Simulation summary

formula, space group, method, energy difference ΔE with respect to the P6522 phase [meV atom⁻¹]
SiO2, "P6_222, no. 180", r2SCAN meta-GGA, -10.14